Computed values

Calculations on amorphous InGaZnO<sub>4</sub> (quenching rate = 3 K/ps) with one O atom replaced by F (nearest neighbors of the original O atom: Zn (2.02 Å), In (2.07 Å), Zn (2.10 Å), In (2.12 Å)) with r2SCAN meta-GGA (remark: a learned potential made the glass; not checked against measurements; one site in one model; includes a lasting rearrangement of the glass) yield a Fermi level, counted upwards from the conduction band minimum, at which the ion takes two electrons and parts into a neutral O vacancy and a distant ion (charge +1) of 0.86 eV.